rock-salt InTe
functional: v2-sregTM
mean density of states in a window of roughly ±0.4 eV centred on EF: 0.455 states/eV per atom

Mo3ZrS8 in P-6m2, point defect W_{Mo} (site 2 of 2), 1 in every 9 substituted
functional: rVV10
mean density of states in a window of roughly ±0.4 eV centred on EF: 0.153 states/eV per atom

Ga6Cu4La in P-6m2
functional: DFT (PBEsol)
mean density of states in a window of roughly ±0.4 eV centred on EF: 0.325 states/eV per atom

Ca2AgGa3Ge4 in C222, Li substituting for Ga (4-fold site), 1 in 9
functional: hybrid DFT (HSE06)
mean density of states in a window of roughly ±0.4 eV centred on EF: 0.222 states/eV per atom

Pd13Cu3 in Amm2, neutral C interstitial, 32-atom cell
functional: SOGGA
mean density of states in a window of roughly ±0.4 eV centred on EF: 1.221 states/eV per atom

GaNiLu2 in P4/mmm
functional: DFT (PBEsol)
mean density of states in a window of roughly ±0.4 eV centred on EF: 0.542 states/eV per atom

WMo2Al in Fm-3m, neutral Al vacancy, 32-atom cell
functional: DFT (r2SCAN)
mean density of states in a window of roughly ±0.4 eV centred on EF: 0.776 states/eV per atom

Pd3Ti2 in C2/m, point defect In_{Ti}, 1 in every 12 substituted
functional: DFT (r2SCAN)
mean density of states in a window of roughly ±0.4 eV centred on EF: 0.706 states/eV per atom

Pd6LaSi4 in P-6m2, point defect Bi_{Si} (9-fold site), 1 in every 12 substituted
functional: DFT (r2SCAN)
mean density of states in a window of roughly ±0.4 eV centred on EF: 0.433 states/eV per atom

orthorhombic IrV
functional: DFT (r2SCAN)
mean density of states in a window of roughly ±0.4 eV centred on EF: 0.627 states/eV per atom

L21 AlRu2Nb, point defect Bi_{Nb}, 1 in every 8 substituted
functional: DFT (PBEsol)
mean density of states in a window of roughly ±0.4 eV centred on EF: 0.115 states/eV per atom

hexagonal SnNi3, point defect Rh_{Ni}, 1 in every 18 substituted
functional: DFT (PBEsol)
mean density of states in a window of roughly ±0.4 eV centred on EF: 0.877 states/eV per atom